Computed values

reaction Ru(CH2CHCHCH2)(PhEt)* → Ru(PhEt)* + CH2CHCHCH2* on Ru(0001) precovered with 5.0 O per nm², 1.59 nm² cell, PhEt: ethylbenzene | r2SCAN+rVV10//rev-vdW-DF2 (remark: the same calculation in rev-vdW-DF2 missed its lab check on clean surfaces' barriers; the barrier may be far too high, as the path may not begin at the reactant's lowest pose; DFT didn't follow the whole path) | transition-state energy relative to the gas-phase reactant: -1.85 eV | ETS(covered) − ETS(clean), both relative to the gas phase: 1.60 eV